Computed values

bare Si(111), with adatoms and rest atoms (2×2), recoil ejection of Si from the surface, kick along the outward normal to the Si atom, which has 3 Si-Si bonds to the surface and lies 0.70 Å below the highest atom, 1.54 nm² cell at 0 K, one trajectory after a recoil of 7.681 eV by r²SCAN molecular dynamics → force pulling the Si back (at 7.55 fs) 3.09 eV/Å, force pulling the Si back (at 16 fs) 4.17 eV/Å, force pulling the Si back (at 24.59 fs) 3.83 eV/Å, force pulling the Si back (at 38.27 fs) 1.97 eV/Å, force pulling the Si back (at 57.26 fs) 0.95 eV/Å, force pulling the Si back (at 80.94 fs) 0.37 eV/Å
clean Si$_{0.5}$Ge$_{0.5}$(100) p(2x2) slab with tilted dimers, recoil ejection of Si from the surface, T = 0 K, cell area A = 1.22 nm², E$_{recoil}$ = 6.391 eV, outward and ⊥ surface, Si bound to 3 substrate Ge atoms, height −0.88 Å relative to the topmost atom, single trajectory by r²SCAN molecular dynamics → force pulling the Si back (at 8.21 fs) 2.31 eV/Å, force pulling the Si back (at 17.22 fs) 2.05 eV/Å, force pulling the Si back (at 25.4 fs) 1.36 eV/Å, force pulling the Si back (at 36.09 fs) 2.35 eV/Å, force pulling the Si back (at 49.08 fs) 1.96 eV/Å, force pulling the Si back (at 66.27 fs) 1.20 eV/Å